Calculated properties

Experimentally, Ba3MgTa2O9 (P-3m1) has a static permittivity of 24.3 (perovskite, ceramic, microwave frequency, sol-gel route). According to HSE06, Ba3MgTa2O9 (P-3m1) has a total (electronic + ionic) dielectric constant of 29.1.
At the r²SCAN0 level, BaO9Si4 (P-6c2, hexagonal) shows a total (electronic + ionic) dielectric constant of 7.5.
At the r²SCAN+rVV10 level, Ag3TaTe4 (P-43m) shows a total (electronic + ionic) dielectric constant of 7.2.
At the HSEsol level, CuAu-ordered GaSb0.5As0.5 (P-4m2, tetragonal) shows a total (electronic + ionic) dielectric constant of 14.4.